Simulation summary

1. Al(CH3CH(CH2)CH3)2(Me-amd) adsorbed on Al-terminated RuAl(100), Me-amd: N,N'-dimethylacetamidinate: rev-vdW-DF2 intramolecular Al–N bond length of the adsorbed species 2.25 angstrom, longest C-N bond length in the adsorbate 1.48 angstrom
2. Al(N(CH3)2)(acac) adsorbed on Al/Co-terminated CoAl(110), acac: acetylacetonate: rev-vdW-DF2 intramolecular Al–N bond length of the adsorbed species 1.93 angstrom, intramolecular C–N bond length of the adsorbed species 1.48 angstrom
3. Al(iPr-amd)(CH3) adsorbed on Al-terminated θ-CuAl2(001), iPr-amd: N,N'-diisopropylacetamidinate: rev-vdW-DF2 intramolecular Al–N bond length of the adsorbed species 2.00 angstrom, longest C-N bond length in the adsorbate 1.53 angstrom
4. Al(Me-amd)I2 surface species on Al/Ni-terminated NiAl(110), Me-amd: N,N'-dimethylacetamidinate: rev-vdW-DF2 (remark: some starts fell apart, so it may be short-lived) intramolecular Al–N bond length of the adsorbed species 2.03 angstrom, longest Al-I bond length in the adsorbate 2.78 angstrom